Computed values

gas-phase dissociation InMe2(iBu) → InMe2 + iBu
functional: PBE0-D3(BJ)//ωB97X-D3(BJ)
remark: not checked against measurements
bond dissociation energy at 0 K: 2.45 eV

gas-phase dissociation BMe2(NHtBu) → BMe2 + NHtBu
functional: r2SCAN-D4//ωB97X-D3(BJ)
remark: not checked against measurements
bond dissociation energy at 0 K: 5.13 eV